the reaction Mo((CH3)3CN)2(N(CH3)2)2* + O* → Mo(CH3C(CH2)(CH3)N)((CH3)3CN)(N(CH3)2)2* + OH* on Mo(110) | r2SCAN+rVV10//rev-vdW-DF2 (remark: this method puts whole depositions too far uphill) | ΔE of reaction with adsorbates at infinite separation: 0.67 eV
the reaction Ru(C2H5)(CO)2* → Ru(C2H5)(CO)* + CO* on Ru(10-11) | rev-vdW-DF2 (remark: this method puts whole depositions too far uphill) | ΔE of reaction with adsorbates at infinite separation: -0.13 eV